compound, case, functional, remark, ΔE_ads of the pre-reaction complex (negative when bound) [eV], ΔE_rxn (separated reactants → separated products) [eV], energy of reaction ΔEr at the most favourable site studied (reactants and products both separated) [eV], "ΔE (separated reactants → adsorbed products, before desorption) [eV]", desorption energy E_des of the gaseous product [eV]
α-cristobalite SiO2(101) with 4.9 single silanols per nm², "reaction O-Zr(C5H5)(NMe2)2* + NH3 → O-Zr(NH2)(NMe2)2* + CpH (co-reactant's ligand exchange; following O-H* + ZrCp(NMe2)3 → O-Zr(C5H5)(NMe2)2* + HNMe2; the grafted Zr is bonded to one O of the surface), 1.63 nm² cell", RPBE//r2SCAN+rVV10, not checked against measurements, -0.23, 0.53, 0.51, 0.66, -0.13